Simulation summary

Cs2HfI6 in Fm-3m was studied in HSE06+D3, where its total magnetic moment per atom equals 0.00 μB per atom.

Within r2SCAN+rVV10, monoclinic Cu3ZnTi24Se48Br in Pm, No. 6 is found to have a total magnetic moment per atom of 0.00 μB per atom.

Within r²SCAN, SrCa3Zr16C12N8 in R-3m is found to have a ΔE_f of -1.27 eV atom⁻¹.

Y3RhSb3 in P3m1 was studied in GGA-PBEsol, where its B_0 equals 77 GPa.

Within GGA-PBEsol, triclinic CsZn4SbTe3O16 in P-1, No. 2 is found to have a ΔE_f of -1.28 eV atom⁻¹.

Within r²SCAN, triclinic LuIn3O6 in P1, No. 1 is found to have a B_0 of 167 GPa.

The (103) surface of ThRh2Ge2 in I4/mmm was studied in r²SCAN, where its workfunction equals 4.07 eV.

Within RPBE, monoclinic Pd3Zn23 in Pm, No. 6 (remark: +0.86 eV and +0.79 eV on other faces) is found to have a RPBE adsorption energy of H relative to that of CO of 0.41 eV.

cubic Ba2FeTaO6 (barium iron tantalate) in Fm-3m, No. 225 was studied in HSE, where its ΔE_f equals -2.80 eV atom⁻¹.

tetragonal CsMn6Ge2 in P4/mmm, No. 123 was studied in r²SCAN, where its elastic shear modulus equals 24 GPa and its modulus of elasticity equals 58 GPa.

The (010) surface of Cu2WO4 in P-1 (on: cation) was studied in r2SCAN+U+rVV10, where its E_ads(CO) on a metal or metalloid ion equals -1.02 eV, its E_ads(H2O) on a metal or metalloid ion equals -0.46 eV and its relative energy of adsorption ΔE_ad(CO) − ΔE_ad(H2O) at a surface metal or metalloid ion equals -0.55 eV.

A (10-10) slab of 2H-barium manganese trioxide in P63/mmc, No. 194 (on: anion) was studied in r2SCAN+U, where its H adsorption energy at an anion site equals -0.33 eV.

hexagonal BaLa2O4 in P63mc, No. 186 was studied in HSE, where its computed VBM–CBM gap equals 4.32 eV.

orthorhombic AgHg in Pmma, No. 51 was studied in r²SCAN, where its elastic shear modulus equals 13 GPa and its modulus of elasticity equals 38 GPa.

A (1 0 0) slab of tetragonal Ti4Re3Pd in P4/mmm, No. 123 was studied in r²SCAN, where its workfunction equals 3.90 eV.

Within r²SCAN, a (0 0 1) slab of orthorhombic Ir2Zn2Sb in Pcca, No. 54 (remark: perhaps lowered by a distortion) is found to have a surface formation energy of 1.23 J/m2.

cubic Mg3Ga10Ge3P16 in P-43n, No. 218 was studied in r²SCAN, where its elastic shear modulus equals 48 GPa and its modulus of elasticity equals 120 GPa.

Within HSE, TiO2 in C2/m is found to have a computed VBM–CBM gap of 3.64 eV. As measured, TiO2 (phase not stated) has a band gap of 3.03 eV (0 K).

La4AlN3 in I4mm was studied in r²SCAN, where its mean atomic volume equals 20.8 Å³ per atom.

trigonal Ti6Pb2O in P-3m1, No. 164 was studied in r²SCAN (remark: the magnetic order is undecided), where its total magnetic moment per atom equals 0.00 μB per atom.

Within r2SCAN+rVV10, Ba6AgS5 in P-3m1 is found to have a total magnetic moment per atom of 0.00 μB per atom.

Within GGA-PBEsol, monoclinic MgTi2B6 in C2/m, No. 12 is found to have a crystal density of 3.93 g/cm³, an energy relative to competing phases of 30 meV per atom and a Fermi-level density of states of 0.17 per eV per atom.

Within r²SCAN, Ni2AlSi in P21 is found to have a total magnetic moment per atom of 0.00 μB per atom.

MoSn15Ge31Si16N in P1 was studied in r²SCAN (remark: the magnetic order is undecided), where its max. atomic moment equals 1.09 μ_B, its J_s equals 0.01 T, its absolute spin polarisation at the Fermi level equals 10 % and its energy of the lowest non-ferromagnetic order relative to the ferromagnetic state equals 0.0 meV per magnetic atom.

Within r²SCAN, orthorhombic PaTaC2 in Pnma, No. 62 is found to have a B_0 of 252 GPa.

Within r²SCAN, hexagonal WCo7 in P-6m2, No. 187 is found to have a max. atomic moment of 2.03 μ_B, a J_s of 1.15 T, an absolute spin polarisation at the Fermi level of 50 % and an energy of the lowest non-ferromagnetic order relative to the ferromagnetic state of 64 meV per magnetic atom.

Within r²SCAN, a (1 0 0) slab of cubic Hf3TaC4 in Pm-3m, No. 221 (slab: large) is found to have an E_ads(H) from r2SCAN of -0.23 eV.

Within r²SCAN, orthorhombic Hf2Cu2Ga3 in Cmcm, No. 63 is found to have a ΔE_f of -0.42 eV atom⁻¹.

A (1 1 0) slab of monoclinic Mn(SCN)2 (manganese thiocyanate) in C2/m, No. 12 was studied in r2SCAN+rVV10, where its surface formation energy equals 0.24 J/m2.

A (11-20) slab of hexagonal ordered Mg0.75Zn0.25O in P63mc, No. 186 was studied in r²SCAN, where its surface formation energy equals 1.43 J/m2.

Within r²SCAN, monoclinic Mg3Se2S in C2, No. 5 is found to have a r2SCAN electronic dielectric constant of 4.10.

monoclinic CrNb2AsTe3 in P21/m, No. 11 was studied in r²SCAN, where its ΔE_f equals -0.55 eV atom⁻¹.